Calculated properties

When the 12 O atoms (those within 4 Å of the defect) at interstitial H (charge -1; as H on metal; nearest metals Zn at 1.7 Å, In at 1.9 Å, Zn at 2.4 Å, In at 3.1 Å and Ga at 3.5 Å) in amorphous InGaZnO4 is calculated with r²SCAN (remark: not checked against measurements; a learned potential made the glass; usually not the lowest form at this charge; without the cell's charged background, about 0.2 eV higher per unit of positive charge), the mean initial-state ΔEB(O 1s) relative to the same atoms with no defect is -0.23 eV.